DFT results

Se vacancy with added 2 F near the interface of amorphous Al2O3 on monolayer WSe2, 1.6 Å into the monolayer WSe2 from interface 1; HSE06+D3(BJ) (remark: one site in one model; includes a wider rearrangement of the stack; this method missed its lab check); (0/-1) charge transition level above the VBM of monolayer WSe2 1.03 eV